First-principles data

CoAl(110) on a LaAlO₃(11−20) (rhombohedral perovskite type) substrate; r2SCAN+rVV10 with HSE06 band edges; n-type Schottky barrier 1.57 eV
Fe(110) on an YTaO₄(010) (M′-fergusonite type) substrate; r2SCAN+rVV10 with HSE06 band edges; n-type Schottky barrier 1.19 eV